{"formula": "amorphous oxide of In and Zn in the atomic ratio 2:1", "case": "O atom (bonded to 3 In; 3.99 Å from the defect) at an O vacancy holding one H (charge -1; as H on metal; the missing O was bonded to 3 In; nearest metals In at 1.8 Å, In at 2.1 Å, In at 2.7 Å, In at 3.5 Å and In at 3.6 Å)", "xc": "LAK on r²SCAN geometries", "remark": "such values missed their lab check; a learned potential made the glass; it may ionize in a larger cell; metals trap two of the electrons, and in HSE06 such forms are almost never as stable as charge +1", "C_Q (e²qQ/h) of ¹⁷O [MHz]": 3.27}
{"formula": "B2H6 on a chlorinated rutile TiO2(110) slab with 2.6 terminal and 2.6 bridging Cl per square nanometre", "case": "coverage 0.87 per nm², reacted: split into B2H5 (on O) and H (on O), 1 B-H bond opened", "xc": "r²SCAN+rVV10", "remark": "not checked against measurements; depends on the slab's thickness; other products may be lower", "reactive adsorption energy E_ads vs. gas-phase adsorbate (more negative = stronger binding) [eV]": -1.35}